First-principles data

clean (0001) surface of ruthenium, reaction Ru(acac)2(CO)2 → Ru(acac)2(CO)* + CO* (Ru(acac)2(CO)2 = bis(acetylacetonato)dicarbonylruthenium), 10 Pa gas pressure, 1.57 nm² cell | transition-state theory on optB88-vdW//r2SCAN+rVV10 (remark: r2SCAN+rVV10 missed its lab check on sticking probabilities; the adsorbed molecule has a nearly broken bond) | log10 k_fwd (k_fwd in s⁻¹, adsorbed reactant) at 250 °C: 8.7
H interstitial defect in amorphous InGaZnO4, cooling rate = 270 K/ps, 168-atom cell, configuration 4 | HSE06 (relaxed in HSE06) + transition-state theory with r2SCAN prefactors (remark: a learned potential made the glass; the activation energy is too high, to judge by measurements; the highest saddle's energy is only estimated) | log10 diffusion coefficient (cm²/s) of the defect with charge +1 at T = 100 °C: -20.8 | log10 diffusion coefficient (cm²/s) of the defect with charge +1 at T = 200 °C: -16.8 | log10 diffusion coefficient (cm²/s) of the defect with charge +1 at T = 300 °C: -14.2 | log10 diffusion coefficient (cm²/s) of the defect with charge +1 at T = 400 °C: -12.3
the first intermediate in the aqueous cleavage of the Si-O bond of Si(OH)3-OSi(OH)3 (a cluster model of SiO2) by water, 2 further explicit waters, in pure water, associative path; at this point: adduct | B3LYP-D4/C-PCM | silicon–oxygen separation along the bond to the leaving group: 1.654 Å
HfO2 (Pca21), interstitial Na, with the pure elements as reservoirs | rev-vdW-DF2 with HSE06 band edges (remark: a lower state may be missing; not checked against measurements) | formation energy (E_F = E_g/2): 2.71 eV | energetically most favorable charge state, Fermi level halfway between VBM and CBM: 1 e
beta-Si3N4 (P63/m, no. 176), V(Si)–V(N) pair, N site with 3 Si ligands, mean bond length 1.74 Å, net spin moment 0 μB when the charge is -1 and 1 μB when it is -2, metastable geometry at charge -2 | DD-r2SCAN (remark: a lower electronic state was found; one charge is never the lowest (negative U); such values missed their lab check) | vertical PL energy, conduction band electron captured by the defect at q = -1: 0.67 eV | vertical photoionisation energy for electron release from charge state -2: 6.59 eV | photon energy of vertical emission on hole capture at charge -2, if radiative: 0.36 eV | vertical photoionisation energy for hole release from charge state -1: 6.28 eV
single gas-phase pair of neutral Ne and Re atoms, spin-polarized (unrestricted), lowest state found | scalar-relativistic MP2 (remark: unlike r2SCAN's) | twice the total spin projection (2S_z) at 1.2 Å: 1 | twice the total spin projection (2S_z) at 1.6 Å: 5
Al(CH3)3F* + MoF5* → Al(CH3)2F* + Mo(CH3)F5* on Mo(321) | optB88-vdW//rev-vdW-DF2 (remark: the same calculation in rev-vdW-DF2 missed its lab check; a bond is so stretched that an adsorbate may be little more than its pieces; the barrier may be far too high, as the path may not begin at the reactant's lowest pose; only an estimate, as no saddle converged) | E_TS − E_IS, with the reactants adsorbed separately as the initial state: 1.22 eV
interstitial H in amorphous In-Ga-Zn oxide (In:Ga:Zn = 4:1:1), charge +1, as a hydroxyl whose O is bonded to In at 2.13 Å, In at 2.25 Å, In at 2.53 Å, with the next O 1.96 Å from H | DFT (r2SCAN) (remark: a learned potential made the glass; this method's wavenumbers just missed their lab check) | ν_O-H (harmonic): 3517 cm-1 | bond length d(O-H): 0.978 Å | net charge on H by Bader partitioning: 0.59 e
NbB2 (P6/mmm, no. 191), vacancy-assisted Cu migration, substitutional on the Nb site, paired with V_Nb | RPBE on r2SCAN geometries (remark: not checked against measurements; activation energies built on it missed their lab check) | migration barrier within the (001) plane: 4.97 eV | upper bound on the migration barrier for three-dimensional diffusion: 7.81 eV | energy of the highest solute–vacancy exchange transition state above the lowest-energy solute–vacancy pair: 4.97 eV
α-quartz SiO2(0001) with 9.7 OH per nm², all in geminal Si(OH)2 pairs, etch step (*O)2Si(OH)2 + HI(g) → (*O)2SiI(OH) + H2O(g) (HI replacing OH), 1.44 nm² surface cell | rev-vdW-DF2//r2SCAN+rVV10 (remark: not checked against measurements) | reactant adsorption energy before reaction (negative means binding): -0.20 eV | reaction energy ΔE = E(separated products) − E(separated reactants): 0.72 eV | E(adsorbed products) − E(separated reactants): 0.19 eV | energy change on desorption of the gaseous product: 0.52 eV
H-terminated Si(100)-(2×1), one H per surface dimer atom, reaction SiH3Me → SiH2Me* + H* (opening one of the surface's Si-Si bonds; SiH3Me = methylsilane), 1.18 nm² supercell | HSE06-D3(BJ)//r2SCAN+rVV10 (remark: r2SCAN+rVV10 missed its lab check on barriers) | activation barrier from the adsorbed state: 2.23 eV | transition-state energy relative to the separated reactants: 1.87 eV
the reaction SiCl2SiCl3* → SiCl3* + SiCl2* on Si-terminated tetragonal MoSi2(112) precovered with 7.3 N per nm², 1.24 nm² cell | r2SCAN+rVV10//rev-vdW-DF2 (remark: the same calculation in rev-vdW-DF2 missed its lab check on clean surfaces' barriers; the surface itself rearranges; the layer has a lower arrangement that the search missed; may include a further rebuilding of the surface; a lower path, on which other bonds change too, may exist) | E_a from the adsorbed reactant: 1.41 eV